Within LAK on r²SCAN geometries, an O atom (bonded to 1 Ga and 3 Zn; to 4 Zn without the defect; 2.51 Å from the defect) at an O vacancy holding one H (charge -1; as H on metal; the missing O was bonded to 4 Zn; nearest metals Zn at 1.8 Å, Zn at 1.8 Å, Zn at 2.2 Å, Zn at 2.7 Å and Zn at 3.3 Å) in amorphous oxide of Ga and Zn in the atomic ratio 1:5 (remark: such values missed their lab check; a learned potential made the glass; metals trap two of the electrons, and in HSE06 such forms are almost never as stable as charge +1) is found to have an electric quadrupole coupling constant C_Q of the O-17 nucleus of -2.37 MHz.

An O atom (in C5H13AlO; bonded to C and Al, and to Si of the surface) of reacted AlMe2(OiPr) (inserted into a surface Si-O bond) on dehydrated amorphous SiO2 with strained, exposed Si sites and 1.4 free OH/nm² (θ = 0.69 nm⁻²) was studied in r²SCAN ΔSCF on r²SCAN+rVV10 geometries (remark: its lab check passed, but had no case like this; one small patch, and a learned potential made the glass; the surface is metastable, as it has a lower form; other products may be lower), where its O 1s core ionization energy (relative to the vacuum level of the surface with no adsorbate, calibrated using one experimental peak) equals 539.21 eV, its XPS chemical shift of O 1s from the substrate component equals 1.04 eV, its initial-state O 1s chemical shift referenced to the substrate signal equals 1.34 eV and its final-state contribution to the O 1s core-level shift relative to the substrate peak equals -0.30 eV.

Within rev-vdW-DF2, Ti in place of one N atom 4.8 Å below the N-terminated ε-TaN(10-11) surface (relaxed Ti position: off-site) (remark: this method missed its lab check on pure metals; metastable, as a structure with a displaced host atom lies over 1 eV lower) is found to have a substitution energy (Ti taken from solid Ti, N returned to gaseous NH3 minus 3/2 H2) of 8.42 eV.

A freestanding [0001]-oriented nanowire, 1.5 nm in diameter, of osmium (P6_3/mmc) (54 atoms per unit cell, T = 300 K, transport along the wire axis) was studied in RPBE on rescaled r²SCAN geometries (remark: not checked against measurements; functionals differ widely on its moments; the k-mesh may miscount a channel), where its ballistic conductance equals 20.1 G₀, its ballistic conductance per unit cross-sectional area equals 0.870 ×10¹⁵ S/m², its ballistic conductance per unit area relative to bulk equals 0.615, its conductivity normalised by its bulk value at the same constant τ equals 0.250 and its percentage of ballistic conductance carried by majority-spin electrons equals 44 %.

Within scalar-relativistic r²SCAN, an isolated neutral Ti–Kr atom pair (most stable electronic state found, E = 0 for the dissociated atoms) (remark: not checked against measurements; r2SCAN's free Ti atom has a configuration that isn't the lowest in CCSD(T)) is found to have an energy relative to the separated atoms at R = 2.6 Å of 0.225 eV, an energy relative to the separated atoms at R = 2.8 Å of 0.080 eV and an energy relative to the separated atoms at R = 3 Å of 0.018 eV.

Within RPBE//rev-vdW-DF2, the reaction MoH(CO)2* → Mo(CO)2* + H* on Mo(110) is found to have a transition-state energy relative to the adsorbed reactant of 0.29 eV.

Within hybrid DFT (HSE06), V_O defect in the interface region of a-Al2O3 on a-SiO2 (site in the amorphous Al2O3 film, 1.2 Å off interface 2, CN = 2 (Al)) (remark: one site in one model) is found to have a net magnetic moment (spin only) in charge state +2 of 0.00 Bohr magnetons and a shortest Al–Al internuclear distance across the vacancy with defect charge q = +2 of 6.29 angstrom.

Within r²SCAN-D4//PBE0-D3(BJ), the gas-phase reaction WBr6 + H2O → WBr5(OH) + HBr (remark: not checked against measurements) is found to have a ΔrH(298 K) of -6.8 kJ/mol.

Within r²SCAN-D4//ωB97X-D3(BJ), the gas-phase dissociation AsFCl → AsCl + F (remark: not checked against measurements) is found to have a bond dissociation energy D_0 of 4.40 eV.

A pair made of interstitial carbon and substitutional gold in diamond cubic silicon (Fd-3m) (charge -2, Cs symmetry, local vibrational mode: the 2nd highest of 2) was studied in RPBE at r²SCAN's lattice, where its vibrational wavenumber in the harmonic approximation using a cell with 64 sites and a single k point equals 692 1/cm.

Within ωB97M-V//ωB97X-D3(BJ), the gas-phase addition OsO4 + NH3 → OsO2(NH2O)(OH) is found to have an Eckart transmission coefficient for the highest-energy transition state at 100 °C of 1.6, an Eckart transmission coefficient for the highest-energy transition state at 200 °C of 1.3, an Eckart transmission coefficient for the highest-energy transition state at 300 °C of 1.2 and an Eckart transmission coefficient for the highest-energy transition state at 400 °C of 1.2.

Within HSE06 ΔSCF on r²SCAN geometries, an yttrium dopant on a silicon site in zinc-blende SiGe (an ordered alloy, charge +1, atom: Y with 4 Ge at 2.70 to 2.86 Å and 4 Si at 3.41 to 3.42 Å, part of the defect) (remark: such values missed their lab check, which had only other elements; one k-point can split like atoms by about 0.3 eV) is found to have an Y 3d BE shift referenced to the yttrium-on-silicon defect with charge -1 of 0.37 eV.

Within ωB97M-V//r²SCAN+rVV10, I2 adsorbed on hydroxylated α-Al2O3(0001), with 15.3 bridging OH per nm² (coverage 0.73 per nm², intact) (remark: not checked against measurements) is found to have an adsorption energy, defined as E(adsorbate/surface) − E(surface) − E(free adsorbate) of -0.65 eV.

Within RPBE//rev-vdW-DF2, the reaction CH4* → CH3* + H* on Rh(111) precovered with 4.0 CH per nm² (1.01 nm² cell) (remark: not checked against measurements) is found to have a ΔE_rxn (species adsorbed separately) of 0.43 eV.

An iron dopant on a magnesium site in rock-salt magnesia (ground-state configuration in each charge state) was studied in hybrid DFT (HSE06) (remark: the supercell may bias an open shell's anisotropy; not checked against measurements), where its diagonal component of the isotropic elastic dipole tensor, P_11 = P_22 = P_33 (charge state -1, E_F at VBM, positive for lattice expansion) equals 5.2 eV.

A pair made of an oxygen dopant on a carbon site and a boron dopant on a carbon site in 4H-silicon carbide (ground-state configuration in each charge state) was studied in hybrid DFT (HSE06) (remark: not checked against measurements), where its ΔE_form at ε_vol = -1.5% (hydrostatic), q = +1, E_F at VBM equals 80 meV, its ΔE_form at ε_vol = +1.5% (hydrostatic), q = +1, E_F at VBM equals -83 meV, its change in defect formation energy at -2% biaxial strain in the (001) plane for charge state +1, with the Fermi level at the VBM equals 204 meV, its change in defect formation energy at +2% biaxial strain in the (001) plane for charge state +1, with the Fermi level at the VBM equals -96 meV, its formation enthalpy change of the defect in charge state +1 with uniaxial loading along [100] to -1% strain, preferred orientation, Fermi energy at the valence-band edge equals 86 meV and its formation enthalpy change of the defect in charge state +1 with uniaxial loading along [100] to +1% strain, preferred orientation, Fermi energy at the valence-band edge equals 2 meV.